formula, space group, theory, result
monoclinic LiPb2YSe4 (lithium lead yttrium selenide), P2/m, r²SCAN+rVV10, calculated bandgap energy 1.28 eV
orthorhombic Mg-Ir-Pd-Ga compound MgIrPdGa, Pmmm, r2SCAN, intraband plasma frequency 5.61 eV; rms electron group velocity at EF 7.86 ×10⁵ m/s; ρ0λ product 13.4 ×10⁻¹⁶ Ω m²; lowest Drude plasma frequency 4.66 eV; maximum Drude plasma frequency 6.15 eV; ρλ product along the best axis 11.2 ×10⁻¹⁶ Ω m²